| Formula | Symmetry | Case | Functional | Remark | Result |
|---|---|---|---|---|---|
| Mg2ScTaO6 | R3, No. 146 | +1.5% biaxial strain in the (0001) plane | MACE-MPA-0 (machine-learned potential) | - | volume per atom 11.6 Å^3/atom |
| Mo5Cu | P4/mmm, No. 123 | - | PBEsol | - | basal-plane resistivity due to electron-phonon scattering at 300 K 44.95 uOhm cm; phonon-limited resistivity along the c axis at 300 K 34.00 uOhm cm; λep 1.239; 300 K electron mean free path 3.098 nm |
| Sn2GeSi | C2 | +2.4% uniaxial strain along [100] | PET-OMat-S (machine-learned potential) | - | frequency of the lowest Γ-point optical mode (negative values denote imaginary frequencies) 55.46 cm⁻¹ |
| YInS2 | R-3m, No. 166 | - | r2SCAN | - | E_form -1.65 eV atom⁻¹ |
| SrRu3Ga2 | P6/mmm, No. 191 | - | AM05 | - | density of states within about 0.2 eV of the Fermi energy 1.077 states/eV per atom; DOS spin polarization near EF -13.72 %; largest atomic spin magnetic moment 0.671 μ_B |
| LaCoAl5 | P4/mmm | at 1.5 GPa | MACE-MPA-0 (machine-learned potential) | without LO-TO splitting | top zone-centre optical mode 373 cm⁻¹ |
| Y2Ir2Cu | Immm, No. 71 | on the lattice of Y2Ir2Ag | r2SCAN | - | average distance from each atom to its closest neighbor 2.719 angstrom; mean distance between the copper site and the 4 closest atoms 2.743 angstrom |
| MgSc2CSb | P4/mmm, No. 123 | - | SevenNet-0 (machine-learned potential) | without LO-TO splitting | top zone-centre optical mode 421 cm⁻¹ |